According to WC, a (101̄0)-oriented surface of Al₆RuSi₂ (P6̄2m) (17.5 Å thin film) has an E_vac − E_F of 3.91 eV.